Relaxed structures from a DFT study of a recoiling Si atom in SiC (P63mc); 4H polytype, on one of the polytype's inequivalent sites, bonded to 4 C, 192-atom cell at 0 K, 33° from pointing at a bonded neighbour, on a line that passes 0.7 Å from the Si atom 3.0 Å ahead

They can include metastable forms, forms that only their symmetry keeps from distorting, and reference structures, such as a clean host or a free molecule. Many lattices were held, and may come from another functional. Learned potentials proposed many of the starting structures, and made any amorphous part.

A supercell after a recoil (96 C and 96 Si atoms), relaxed in r2SCAN:
192
Lattice="-9.2314 0 10.075 9.2314 0 10.075 9.2314 10.6595 0" pbc="T T T"
Si 9.318 10.616 0.143
C 1.899 2.432 1.783
C 0.003 0.063 2.023
C 3.161 5.284 2.095
C 6.26 5.31 2.076
C 7.794 7.97 2.066
C 0.961 2.946 2.565
Si 3.336 1.706 2.683
Si 4.728 4.422 2.717
Si 6.263 7.084 2.703
Si 7.78 9.749 2.685
Si 10.82 9.843 2.687
Si 1.584 4.63 2.883
C 0.048 1.789 4.605
C 3.179 1.785 4.561
C 4.729 4.434 4.611
C 7.809 4.428 4.589
C 3.198 7.102 4.604
C 6.268 7.088 4.599
C 9.341 7.099 4.585
C 4.73 9.748 4.588
C 7.792 9.759 4.585
C 10.86 9.784 4.58
C 1.665 4.518 4.721
Si 0.087 0.023 5.19
Si -1.442 2.649 5.248
Si 1.602 2.668 5.173
Si 4.727 2.657 5.221
Si 6.276 5.312 5.226
Si 9.347 5.321 5.204
Si 4.737 7.98 5.224
Si 7.805 7.985 5.215
Si 10.872 7.999 5.203
Si 6.259 10.634 5.235
Si 12.402 10.658 5.201
Si 3.219 5.348 5.278
Si 0.109 5.359 5.289
C 4.738 2.646 7.109
C 7.816 2.635 7.085
C -1.434 2.659 7.132
C 1.657 2.655 7.091
C 3.216 5.322 7.148
C 6.282 5.302 7.117
C 9.35 5.315 7.088
C 1.658 7.973 7.106
C 4.741 7.969 7.113
C 7.809 7.975 7.107
C 10.879 7.983 7.096
C 3.205 10.627 7.082
C 6.269 10.635 7.118
C 9.338 10.647 7.098
C 12.415 10.649 7.091
C 15.481 10.631 7.076
C 0.11 5.329 7.154
Si -4.501 0.867 7.73
Si -1.424 0.874 7.739
Si 1.645 0.879 7.722
Si 4.726 0.868 7.725
Si -2.964 3.541 7.749
Si 0.12 3.535 7.743
Si 3.199 3.532 7.742
Si 6.292 3.518 7.747
Si 9.354 3.534 7.699
Si 7.817 6.196 7.737
Si 10.883 6.203 7.728
Si 3.201 8.854 7.732
Si 6.274 8.861 7.743
Si 9.344 8.872 7.729
Si 12.415 8.871 7.727
Si -1.435 6.206 7.758
Si 1.665 6.204 7.76
Si 4.755 6.195 7.762
C -7.582 0.788 9.541
C 7.797 0.795 9.531
C -4.5 0.863 9.625
C -1.423 0.87 9.633
C 1.655 0.869 9.623
C 4.73 0.862 9.621
C -2.951 3.538 9.637
C 0.131 3.533 9.636
C 3.219 3.527 9.64
C 9.394 3.524 9.583
C -1.43 6.195 9.645
C 1.667 6.196 9.649
C 7.825 6.185 9.636
C 10.886 6.194 9.63
C 13.944 6.184 9.644
C 0.113 8.838 9.619
C 3.205 8.841 9.625
C 15.488 8.848 9.626
C 6.276 8.857 9.635
C 9.347 8.861 9.629
C 12.419 8.863 9.625
C 6.328 3.493 9.661
C 4.765 6.178 9.653
Si 10.923 2.566 10.049
Si 7.91 2.53 10.229
Si -4.478 2.643 10.241
Si 3.196 10.617 10.228
Si 9.348 10.642 10.248
Si 12.423 10.641 10.246
Si 15.494 10.627 10.236
Si -1.41 2.648 10.252
Si 1.671 2.644 10.252
Si 4.767 2.633 10.26
Si -2.969 5.309 10.265
Si 0.12 5.311 10.257
Si 3.211 5.305 10.263
Si 6.306 5.276 10.267
Si 9.361 5.298 10.256
Si 12.404 5.289 10.264
Si -1.431 7.97 10.255
Si 1.653 7.977 10.256
Si 4.745 7.96 10.256
Si 7.813 7.971 10.254
Si 10.885 7.976 10.251
Si 13.951 7.966 10.253
Si 6.273 10.638 10.251
C 1.676 2.65 12.138
C -4.434 2.655 12.13
C -1.397 2.652 12.138
C 0.12 5.319 12.142
C 1.631 8.025 12.141
C 4.738 7.959 12.141
C 7.792 7.998 12.142
C 10.889 7.989 12.142
C 13.949 7.959 12.141
C 3.199 10.616 12.121
C 6.264 10.647 12.139
C 9.345 10.645 12.136
C 12.42 10.644 12.135
C 15.46 10.604 12.133
C 4.769 2.647 12.152
C 3.203 5.32 12.151
C 6.301 5.273 12.162
C 9.328 5.407 12.157
Si 8.553 1.968 12.465
Si -2.923 1.762 12.769
Si 0.133 1.763 12.763
Si 3.208 1.758 12.772
Si -1.419 4.429 12.772
Si 1.661 4.429 12.768
Si 4.744 4.421 12.789
Si 0.108 7.103 12.767
Si 3.178 7.11 12.771
Si 6.277 7.082 12.784
Si 12.419 7.089 12.784
Si 9.329 7.158 12.784
Si 4.732 9.733 12.766
Si 13.94 9.733 12.769
Si 7.797 9.768 12.766
Si 10.886 9.764 12.764
Si 6.251 1.697 12.862
Si 7.859 4.474 12.87
C -2.966 1.766 14.661
C 0.114 1.761 14.653
C 3.189 1.76 14.662
C 6.225 1.752 14.738
C 1.654 4.428 14.66
C 4.731 4.427 14.68
C 7.814 4.454 14.733
C 3.181 7.103 14.663
C 6.26 7.096 14.674
C 9.336 7.117 14.68
C 4.713 9.76 14.655
C 7.793 9.76 14.655
C 10.886 9.758 14.654
Si -1.423 2.649 15.279
Si 1.651 2.646 15.274
Si 4.711 2.648 15.312
Si 3.186 5.323 15.283
Si 6.256 5.327 15.317
Si 4.717 7.985 15.291
Si 7.795 7.991 15.298
Si 10.887 7.988 15.296
Si 6.252 10.644 15.275
Si 9.341 10.638 15.262
Si 12.429 10.638 15.276
C 9.341 10.621 17.133
C 1.662 2.634 17.158
C 4.731 2.65 17.189
C 3.187 5.317 17.169
C 6.259 5.32 17.199
C 4.72 7.976 17.179
C 7.797 7.977 17.183
Si 1.65 0.832 17.747
Si -1.431 0.842 17.755
Si 3.201 3.539 17.784
Si 4.718 6.201 17.82
Si 6.258 8.863 17.806
Si 9.343 8.856 17.802
C 3.221 3.525 19.67

A supercell after a recoil (96 C and 96 Si atoms), relaxed in r2SCAN:
192
Lattice="-9.2314 0 10.075 9.2314 0 10.075 9.2314 10.6595 0" pbc="T T T"
Si 0.126 0.037 0.18
C 1.842 2.626 2.035
C 3.266 5.324 2.05
C 0.102 0.112 2.065
C 6.289 5.338 2.062
C 7.801 8.043 2.065
Si 3.288 1.736 2.694
Si 0.24 1.946 2.676
Si 1.783 4.378 2.653
Si 4.776 4.426 2.692
Si 6.274 7.12 2.695
Si 7.802 9.842 2.704
Si 10.876 9.816 2.693
C 0.096 1.796 4.575
C 3.205 1.76 4.592
C 1.653 4.415 4.556
C 4.734 4.425 4.589
C 7.8 4.429 4.584
C 3.186 7.08 4.582
C 6.265 7.097 4.591
C 9.336 7.111 4.577
C 4.715 9.744 4.595
C 7.795 9.776 4.598
C 10.878 9.781 4.585
Si 0.105 0.006 5.202
Si 4.739 2.65 5.221
Si 1.657 2.652 5.208
Si 0.078 5.263 5.173
Si 3.186 5.306 5.204
Si 6.267 5.317 5.215
Si 9.334 5.331 5.191
Si 4.719 7.97 5.212
Si 7.801 7.992 5.211
Si 10.874 7.999 5.201
Si 12.427 10.649 5.218
Si -1.465 2.616 5.268
Si 6.239 10.62 5.251
C 6.279 0.003 7.119
C -1.43 2.632 7.137
C 1.653 2.65 7.097
C 4.738 2.658 7.113
C 7.814 2.667 7.087
C 0.098 5.297 7.078
C 3.183 5.313 7.094
C 6.266 5.316 7.106
C 9.352 5.335 7.067
C 1.637 7.972 7.088
C 4.724 7.971 7.101
C 7.804 7.979 7.102
C 10.884 7.998 7.085
C 3.189 10.635 7.097
C 6.263 10.625 7.13
C 9.342 10.652 7.096
C 12.426 10.653 7.106
Si 9.384 3.545 7.647
Si -4.505 0.864 7.741
Si 1.65 0.875 7.732
Si 4.731 0.882 7.743
Si -2.969 3.536 7.747
Si 0.111 3.533 7.735
Si 3.189 3.54 7.732
Si 6.28 3.543 7.745
Si -1.429 6.203 7.729
Si 1.636 6.197 7.716
Si 4.723 6.198 7.734
Si 7.809 6.199 7.726
Si 10.895 6.221 7.699
Si 3.184 8.858 7.725
Si 6.263 8.853 7.745
Si 9.343 8.87 7.727
Si 12.422 8.877 7.733
Si -1.429 0.859 7.752
Si 7.816 0.911 7.753
C 9.461 3.557 9.475
C -7.551 0.881 9.614
C -4.488 0.87 9.634
C -1.422 0.864 9.641
C 1.647 0.872 9.629
C 4.726 0.89 9.637
C -2.947 3.548 9.634
C 0.113 3.547 9.627
C 3.184 3.546 9.626
C -1.423 6.229 9.625
C 1.637 6.218 9.613
C 4.724 6.198 9.629
C 7.826 6.172 9.629
C 10.928 6.224 9.58
C 13.981 6.231 9.628
C 6.271 8.847 9.636
C 0.11 8.906 9.628
C 3.192 8.866 9.622
C 9.344 8.856 9.625
C 12.422 8.876 9.628
C 15.509 8.919 9.64
C 7.834 0.971 9.682
C 6.29 3.542 9.658
Si 9.426 5.291 10.142
Si 10.956 2.659 10.215
Si 7.946 2.822 10.234
Si 0.105 5.33 10.246
Si 3.169 5.326 10.242
Si 12.455 5.331 10.236
Si 7.81 7.947 10.248
Si 1.642 8.002 10.243
Si 10.888 7.97 10.239
Si 3.206 10.642 10.25
Si 6.284 0.057 10.275
Si -1.418 2.65 10.254
Si -4.471 2.652 10.253
Si 1.642 2.651 10.251
Si 4.718 2.657 10.265
Si -2.952 5.332 10.25
Si 6.261 5.307 10.271
Si -1.424 8.015 10.253
Si 4.725 7.971 10.255
Si 13.971 8.011 10.253
Si 6.276 10.628 10.258
Si 9.344 10.63 10.254
Si 12.418 10.647 10.254
C 8.582 3.516 11.973
C 9.451 4.996 11.967
C -4.438 2.643 12.139
C -1.422 2.646 12.139
C 1.596 2.644 12.137
C 4.575 2.653 12.139
C 0.088 5.341 12.133
C 3.105 5.343 12.13
C 7.792 7.893 12.136
C 10.845 7.884 12.129
C 1.627 8.029 12.132
C 4.72 7.962 12.144
C 13.967 8.011 12.14
C 3.22 10.63 12.139
C 6.281 10.613 12.145
C 9.332 10.608 12.14
C 12.386 10.612 12.142
C 6.266 0.088 12.165
C 6.147 5.275 12.155
Si 9.292 6.913 12.737
Si -2.934 1.742 12.771
Si 0.09 1.74 12.766
Si 3.105 1.736 12.765
Si -1.427 4.433 12.766
Si 1.601 4.431 12.761
Si 4.589 4.43 12.766
Si 6.235 7.039 12.785
Si 0.096 7.129 12.761
Si 3.156 7.116 12.767
Si 12.435 7.085 12.763
Si 4.739 9.732 12.776
Si 7.808 9.7 12.772
Si 10.851 9.695 12.768
Si 13.957 9.788 12.779
Si 6.105 1.871 12.898
Si 7.232 3.994 12.958
C 9.319 7.031 14.635
C 0.099 1.748 14.66
C 3.161 1.74 14.655
C -2.961 1.753 14.666
C 1.63 4.426 14.652
C 4.684 4.412 14.667
C 7.714 4.379 14.717
C 3.175 7.1 14.661
C 6.247 7.072 14.677
C 7.8 9.731 14.667
C 10.862 9.725 14.662
C 4.731 9.753 14.673
C 6.2 1.723 14.769
Si -1.431 2.649 15.28
Si 1.641 2.639 15.266
Si 4.679 2.635 15.323
Si 3.163 5.318 15.282
Si 6.216 5.306 15.327
Si 10.863 7.945 15.27
Si 4.719 7.979 15.295
Si 7.795 7.951 15.282
Si 6.272 10.639 15.297
Si 9.332 10.631 15.289
Si 12.403 10.625 15.285
C 1.676 2.643 17.135
C 4.721 2.648 17.197
C 3.193 5.324 17.165
C 6.251 5.317 17.199
C 4.731 7.992 17.184
C 7.804 7.979 17.174
C 9.339 10.654 17.182
Si 1.659 0.875 17.795
Si 3.196 3.547 17.8
Si 4.726 6.217 17.815
Si 6.273 8.885 17.816
Si 9.339 8.876 17.805
C 3.241 3.555 19.688
